Calculations on Cs4Cu2PdS6 [C2/m] (element: Cu) with harmonic phonons in HSE06 (as a correction to r2SCAN's) yield a lowest HSE06 optical phonon frequency at Γ (negative if imaginary) of 17 cm^-1, an ω_max(Γ) (HSE06, no LO-TO splitting) of 392 cm^-1, a lowest phonon frequency at cell-doubling wavevectors (HSE06, negative if imaginary) of 9 cm^-1, a HSE06 most negative phonon frequency (0 if no imaginary modes) of 0 cm^-1, a maximum phonon frequency (HSE06) of 400 cm^-1 and a first moment of the normalized HSE06 phonon DOS of 160 cm^-1.
With harmonic phonons in HSE06 (as a correction to r2SCAN's), we obtain for tetragonal LiLuO₂ [I4₁/amd] (element: Li) a lowest HSE06 optical phonon frequency at Γ (negative if imaginary) of 105 cm^-1, an ω_max(Γ) (HSE06, no LO-TO splitting) of 532 cm^-1, a lowest phonon frequency at cell-doubling wavevectors (HSE06, negative if imaginary) of 39 cm^-1, a HSE06 most negative phonon frequency (0 if no imaginary modes) of 0 cm^-1, a maximum phonon frequency (HSE06) of 697 cm^-1 and a first moment of the normalized HSE06 phonon DOS of 296 cm^-1.